Crystal; Case; Method; Remark; Result
bimolecular surface reaction of WCl₅ and AlH₂ adsorbates to WCl₄ and AlH₂Cl adsorbates on the (110) face of tungsten; -; optB88-vdW//rev-vdW-DF2; "the same calculation in rev-vdW-DF2 missed its lab check; the barrier may be far too high, as the path may not begin at the reactant's lowest pose; only an estimate, as no saddle converged"; Ea relative to separately adsorbed reactants 0.67 eV
reaction 1/3 Rh(s) + HI(g) → 1/3 RhI3(s) + 1/2 H2(g); -; RPBE//rev-vdW-DF2; not checked against measurements; "reaction energy (electronic) -0.30 eV; reaction free energy ΔG(T = 200 °C, pi = 1 bar for each gas) 0.19 eV; reaction free energy ΔG(T = 300 °C, pi = 1 bar for each gas) 0.28 eV; reaction free energy ΔG(T = 400 °C, pi = 1 bar for each gas) 0.37 eV"
Si(001)-(2×1):H with a single P atom directly beneath the reaction site; "reaction SiH4(g) + H* → SiH3* + H2(g) (exchange with a surface group; the molecule's Si atom gives one of its own H atoms to the leaving group, and takes the surface's) at a surface Si atom, lateral cell area of 2.36 nm²"; r²SCAN+rVV10; -; "d(Si–Si) at the TS (bond formed) 3.92 Å; d(Si–H) at the TS (bond formed) 2.92 Å; d(H–H) at the TS (bond formed) 1.15 Å; TS bond length r(Si–H), shortest of 3 bonds broken in the reaction 1.49 Å; TS bond length r(Si–H), longest of 3 bonds broken in the reaction 1.64 Å; lower bound on ν‡ (imaginary mode, absolute value) 1045 1/cm"
polar orthorhombic (Pca21) Hf0.5Zr0.5O2 with Gd on 6.25% of the cation sites and compensating vacancies on 1.56% of the O sites; clamped to the polar phase's (111) plane at +3% biaxial strain, in its own lowest orientation, one quasi-random Hf15Zr15Gd2O63 cell; r²SCAN+rVV10; not checked against measurements; relative energy with respect to the ferroelectric Pca2_1 film 0.0 meV per formula unit